Simulation summary

Cr2GeO5 [Cmc21]; PBE+U; ΔHf: -2.09 eV per atom
ordered HgS₀.₈₇₅Se₀.₁₂₅ [P3m1]; RPBE (remark: doubtful: it includes the strain energy of another functional's geometry); ΔHf: 0.12 eV per atom